Calculated properties

With PBEsol with spin–orbit coupling + Landauer transport, we obtain for the Cu-decorated Σ9 (114)[1-10] symmetric tilt grain boundary in bcc W (substituting for W, 1.17 solute atoms per nm²) (remark: the same calculation in r2SCAN missed its lab check on pure metals' clean boundaries; the functionals differ widely on the added resistance; may not be converged) a segregation-induced change in GB specific resistance of -0.030 fΩ m², a Sharvin-corrected specific resistance of 1.57 fΩ m², a mean electron reflection probability of 55.8 % and a specific Landauer conductance (per unit area) of 0.3566 ×10¹⁵ S/m².